crystal & symmetry & case & theory & result \\
\hline
Br6PuTh & R-3 & - & r2SCAN+rVV10 & sizes of spin moments (with spin-orbit coupling, Pu) 5.26 μB; net spin moment (with spin-orbit coupling) 5.84 μB per formula unit \\
one-dimensional long-period superstructure Cu3Pd & P4/mmm & - & r²SCAN & states at the Fermi level per eV per atom of its element (Pd 4d) 0.14; states at the Fermi level per eV per atom of its element (Cu 3d) 0.10 \\
Cl4CoPd & C2/c & - & HSE & sizes of the largest moments within atomic spheres (Co) 2.66 μB \\
Cu5Na2O14Si4 & P-1 & - & r2SCAN+U & energy above hull 13 meV/atom; density 3.94 g/cm³ \\
GaMg4Rh & I4/mcm & - & r²SCAN & mean Bader basin volume (Mg) 9.1 Å³; mean Bader basin volume (Rh) 42.3 Å³; mean Bader basin volume (Ga) 36.6 Å³ \\
CrPoBr & P3m1 & - & HSE & calculated least direct gap 1.93 eV \\
Zr2CoAu & P4/mmm & - & r²SCAN & unscreened plasma energy of free electrons 3.73 eV; least unscreened plasma energy over polarisations 2.42 eV; lowest plasmon 13.38 eV; plasmonic quality −ε1/ε2 at 633 nm 0.07; sunlight absorbed by an opaque piece 42 %; daylight through a 10 nm film 32 % \\
CoF4Zn & P2_1/c & - & r2SCAN+U & quadrupole coupling size (Co) 98.9 MHz; highest NQR line (Co) 21.2 MHz \\
B2EuS4 & P2_1/c & - & r²SCAN & elastic constant (C11) 91.3 GPa; elastic constant (C12) 33.5 GPa; elastic constant (C13) 31.1 GPa; elastic constant (C22) 111 GPa; elastic constant (C23) 31.1 GPa; elastic constant (C33) 92.5 GPa \\
MgCd4O5 & I-4 & - & r²SCAN & electron mass (in the ab plane) 0.17 m_e; electron mass (along c) 0.17 m_e \\
CSbSc4Sn & Cmcm & - & r²SCAN & reflectance (450 nm) 42 %; reflectance (550 nm) 44 %; reflectance (633 nm) 45 %; reflectance (650 nm) 45 % \\
Ba2RhPd4Sb3 & P-4m2 & - & r²SCAN & plasma frequency 3.48 eV; rms Fermi velocity 3.87 ×10⁵ m/s; resistivity times mean free path 17.4 ×10⁻¹⁶ Ω m²; lowest plasma frequency 2.35 eV; highest plasma frequency 3.93 eV; resistivity times mean free path along best axis 14.0 ×10⁻¹⁶ Ω m² \\
C16H20CaO12P2 & P-1 & - & r2SCAN+rVV10 & electron density of states mass 2.3 m_e; effective density of conduction states at 300 K 8.7e+19 per cm³; distance to the next conduction band 0.36 eV; hole mass 11 m_e; hole density of states mass 8.5 m_e; effective density of valence states at 300 K 6.2e+20 per cm³ \\
Ti3Ni2Au & P-3m1 & - & r²SCAN & magnetic moment 0.0 μB per atom \\
α-MgNa2Pb & - & - & r²SCAN & bulk modulus 23 GPa \\
CaPdRhSn2 & P4/nmm & - & r²SCAN & formation energy -0.7 eV per atom \\
NiPtRuTa & Pmmm & - & r²SCAN & log moment slope with log volume 2.50; hydrostatic bulk modulus 273 GPa \\
O8RbTe2Y & C2/c & - & r²SCAN & mean Bader charge (Rb) 0.87 e; mean Bader charge (Y) 2.33 e; mean Bader charge (Te) 3.42 e; mean Bader charge (O) -1.26 e \\
BaPdRhSi2 & I-4m2 & - & r²SCAN & resistivity times mean free path along worst axis 31.9 ×10⁻¹⁶ Ω m² \\
Ir6MgP4 & P-6m2 & iridium-193 Mössbauer spectra & r²SCAN & mean isomer shift against Ir metal -1.17 mm/s \\
Ba2ScGaS5 & Cmc21 & - & r2SCAN+rVV10 & energy above hull 17 meV/atom; cohesive energy 5.02 eV/atom; density 4.08 g/cm³ \\
BaHgPaBr6 & P-31c & - & r2SCAN+rVV10 & magnetisation 0.031 T \\
CrCo2B4 & Immm & - & r²SCAN & shear modulus 187 GPa; Young's modulus 464 GPa; Poisson ratio 0.24; density 6.69 g/cm³; hydrostatic bulk modulus 295 GPa; universal anisotropy index 0.07 \\
CEuI2N2Sr & Cm & - & r²SCAN & electrons per atom (filled shells, N 2p) 4.0; band centre from the valence band top (filled shells, N 2p) -5.80 eV; electrons per atom (filled shells, I 5p) 5.5; band centre from the valence band top (filled shells, I 5p) -3.97 eV \\
SrHfBr6 & C2/m & - & r2SCAN+rVV10 & mean Bader basin volume (Sr) 19.8 Å³; mean Bader basin volume (Hf) 12.5 Å³; mean Bader basin volume (Br) 39.0 Å³ \\
monoclinic CaGa2O4 & - & - & r²SCAN & electron mass (along c) 0.37 m_e; electron mass (along b) 0.38 m_e; electron mass (normal to the bc plane) 0.42 m_e \\
MgO20Se8Zn4 & P1 & - & r2SCAN shifted to the HSE06 gap & refractive index at long wavelengths 1.98; electronic permittivity 3.93; refractive index at 589 nm 2.04; birefringence at long wavelengths 0.071; birefringence at 589 nm 0.080; Abbe number 23 \\
CeNa3S6Sn2 & C2/m & - & r²SCAN & field gradient Vzz (Sn) 0.61 ×10²¹ V/m²; field gradient's asymmetry (Sn) 0.11 \\
Na9Sn4 & P6_3/mmc & - & r²SCAN & absorption of a small sphere in water (400 to 700 nm) 10 μm²/μm³; absorption of a small sphere in water (700 to 1350 nm) 12 μm²/μm³ \\
FeO & C2/m & - & r2SCAN+U & mean Bader basin volume (Fe) 9.3 Å³; mean Bader basin volume (O) 11.5 Å³ \\
CdF6MgSn & P312 & - & HSE & calculated band gap 4.4 eV \\
O8RbS2Y & P-3 & - & r²SCAN & electrons per atom (filled shells, O 2p) 4.9; band centre from the valence band top (filled shells, O 2p) -2.53 eV \\